Calculated properties

r²SCAN+rVV10 run on zinc-blende HgSe (F-43m) (remark: doubtful: it includes the strain energy of another functional's geometry) finished: E_form = -0.21 eV/atom; vs measured: formation enthalpy -60 kJ/mol (α, 298.15 K, third-law evaluation, gas flow vapour pressure)
MACE-MPA-0 (machine-learned potential) run on orthorhombic HgAg₅ScZr (#38) finished: E_form = -0.11 eV/atom
PET-MAD-S 1.6 (machine-learned potential) run on InAl2P2As (P3m1) finished: E_form = -0.56 eV/atom
PBE run on trigonal Cr₂Mo₂CN₃ (#156) finished: E_form = -0.36 eV/atom
SevenNet-l3i5+D3(BJ) (machine-learned potential) run on monoclinic Mo₂WS₄Se₂ (#8), nanosheet, 1-layer finished: E_form = -0.78 eV/atom
rev-vdW-DF2 run on rhombohedral BiFeSbTe₄ (#160) finished: E_form = 0.00 eV/atom
PBE+D3(BJ) run on tetragonal CuSnO₂ (#99), nanosheet, 1-layer finished: E_form = -0.73 eV/atom
WC run on cubic SrH₂ (#225) finished: E_form = -0.55 eV/atom; vs measured: SrH2 (α, PbCl2 type, Pnma): formation enthalpy -177 kJ/mol (298 K)
PBE run on monoclinic AlGaScY₂N₅ (#8) (remark: doubtful: it includes the strain energy of another functional's geometry) finished: E_form = -1.17 eV/atom
PET-MAD-S 1.6 (machine-learned potential) run on Ti3Ag (Imm2) finished: E_form = 0.10 eV/atom
r²SCAN+D3(BJ)-ATM run on trigonal Al₂Ta₃Ti₃C₄ (#156) finished: E_form = -0.84 eV/atom
PBE run on tetragonal SnZnCo₂ (#123) (remark: doubtful: it includes the strain energy of another functional's geometry) finished: E_form = 0.07 eV/atom
SevenNet-0 (machine-learned potential) run on tetragonal Zr₂HfCN₂ (#107) finished: E_form = -1.50 eV/atom
LDA run on Sn₂GeTeSe₅, nanosheet finished: E_form = -0.14 eV/atom
rSCAN run on monoclinic Ag₄NaKS₃ (#8) (remark: doubtful: it includes the strain energy of another functional's geometry) finished: E_form = -0.55 eV/atom
PET-OMat-S (machine-learned potential) run on Nb2AsP (Imm2) finished: E_form = -0.82 eV/atom
revPBE run on orthorhombic TiScB₄ (#71) (remark: doubtful: it includes the strain energy of another functional's geometry) finished: E_form = -0.92 eV/atom
LDA run on orthorhombic NiGe (#62) (remark: doubtful: it includes the strain energy of another functional's geometry) finished: E_form = -0.32 eV/atom
PBE+D3 run on hexagonal ordered Na₁.₅Li₁.₅Bi (#187) (remark: doubtful: it includes the strain energy of another functional's geometry) finished: E_form = -0.39 eV/atom
PBEsol run on tetragonal Ru₂SrAs₂ (#139) finished: E_form = -0.66 eV/atom
PET-MAD-S 1.6 (machine-learned potential) run on tetragonal SnP finished: E_form = -0.02 eV/atom
PW91 run on Ag2AlGaTe4 (I-4) finished: E_form = -0.30 eV/atom
LDA run on trigonal Sn₃SiGeC₃ (#156) (remark: doubtful: it includes the strain energy of another functional's geometry) finished: E_form = 0.45 eV/atom
PET-OMAD-S+D3(BJ) (machine-learned potential) run on monoclinic MoWS₂Te₂ (#8), nanosheet, 1-layer finished: E_form = -0.42 eV/atom